{"formula": "dried amorphous SiO2 with 1.4 × 10¹⁴ free OH/cm² and strained, exposed surface Si", "case": "reaction O-H* + Hf(NEtMe)4 → O-Hf(NEtMe)3* + HNEtMe (Hf(NEtMe)4 = tetrakis(ethylmethylamido)hafnium), 1.45 nm² cell, gas at 10 Pa", "xc": "transition-state theory on optB88-vdW//r2SCAN+rVV10", "remark": "r2SCAN+rVV10 missed its lab check on sticking probabilities; no saddle was found; one patch of a glass that a learned potential made; the path is probably at a poor site; the slab has a lower form", "base-10 logarithm of the per-site net rate in s⁻¹ at 150 °C, assuming no competing reactions": 1.6, "base-10 logarithm of the per-site net rate in s⁻¹ at 250 °C, assuming no competing reactions": 3.9, "base-10 logarithm of the per-site net rate in s⁻¹ at 350 °C, assuming no competing reactions": 4.0}
{"formula": "clean Cu(111)", "case": "reaction Hf(MeCp)2Me2 → Hf(MeCp)Me2* + MeCp* (Hf(MeCp)2Me2 = dimethylbis(methylcyclopentadienyl)hafnium), 1.48 nm² cell, gas at 10 Pa", "xc": "transition-state theory on rev-vdW-DF2//r2SCAN+rVV10", "remark": "this method missed its lab check on sticking probabilities; the product can fall back, so it assumes a further step that takes 1 s; the saddle may be that of another motion; with estimated vibrations", "base-10 logarithm of the per-site net rate in s⁻¹ at 150 °C, assuming no competing reactions": -9.6, "base-10 logarithm of the per-site net rate in s⁻¹ at 250 °C, assuming no competing reactions": -8.4, "base-10 logarithm of the per-site net rate in s⁻¹ at 350 °C, assuming no competing reactions": -8.9, "base-10 logarithm of the per-site net rate in s⁻¹ at 450 °C, assuming no competing reactions": -9.6}